Simulation summary

Ti12O23(O2) (Cm) by hybrid DFT (HSE06) → calculated smallest direct gap 3.90 eV
F1 N3 Sr1 Th2 (R-3m) by hybrid DFT (HSE06) → calculated smallest direct gap 2.87 eV, calculated E_g (with SOC) 2.14 eV
Gd1 O12 Sc2 Y2 Zr1 (P1) by hybrid DFT (HSE06) → calculated smallest direct gap 5.42 eV
Ba3CaAs2F2 (P21) by HSE06+D3 → calculated smallest direct gap 2.25 eV, calculated E_g (with SOC) 2.15 eV, ρ_calc 5.00 g cm⁻³, formation energy with respect to competing phases 29 meV per atom